We ran DFT-PBEsol on Rb$_3$KCu$_2$Sb$_2$ [Pm] (uniaxially strained by -3.6% along [100], zero transverse strain) (remark: doubtful) and found that its hole mass (harmonic mean over directions) is 1.652 m_e.

We ran DFT-HSE06 on Mg2SeS [P-4m2] (remark: doubtful) and found that its hole mass (harmonic mean over directions) is 0.635 m_e.

When BeSn2HgSe4 [P2/m] is calculated with DFT-r2SCAN, the density of states within about 0.2 eV of the Fermi level is 0.219 states/eV per atom.

When NaAg$_3$HfTe$_4$ [P$\bar{4}$3m] is calculated with sX-LDA, the computed band gap is 2.19 eV.